1. Sr$_2$SiMnO$_6$ (P-3m1): PBEsol (remark: not the ground state) formation energy from the elements -2.60 eV per atom
2. GeSi$_3$O$_8$ (Cmmm): rSCAN (remark: doubtful: it includes the strain energy of another functional's geometry) formation energy from the elements -2.56 eV per atom
3. KPtS$_6$I (P312): BLYP (remark: doubtful: it includes the strain energy of another functional's geometry) formation energy from the elements 0.11 eV per atom
4. TaTi$_3$Si$_4$ (Pmmm): PBEsol formation energy from the elements -0.54 eV per atom
5. SnGe$_3$Cl$_8$ (P-6m2): PET-OMat-S (machine-learned potential) (remark: doubtful: it includes the strain energy of another functional's geometry) formation energy from the elements -0.88 eV per atom
6. Y$_2$Sc$_2$BN$_5$ (I4/mmm): PBEsol (remark: doubtful: it includes the strain energy of another functional's geometry) formation energy from the elements -1.32 eV per atom
7. TiSi$_3$O$_8$ (P2/m): RPBE (remark: doubtful: it includes the strain energy of another functional's geometry) formation energy from the elements -2.37 eV per atom
8. ScTaSe2Te2 (#156): SevenNet-0 (machine-learned potential) (remark: doubtful: it includes the strain energy of another functional's geometry) formation energy from the elements -0.87 eV per atom